DFT results

compound; system; method; dipole moment [D]; lowest harmonic wavenumber [cm-1]; mean Pb-N bond length [Å]; mean Pb-O bond length [Å]
gaseous Pb2(hmds)2(OiPr)2; from the P-1 crystal, 1 f.u. per primitive cell; rev-vdW-DF2; 0.43; 15; 2.260; 2.323